F$_2$O$_3$Ti$_2$ (space group C2/c, monoclinic); DFT-r2SCAN; total (electronic + ionic) dielectric constant used for polaron modeling: 36.3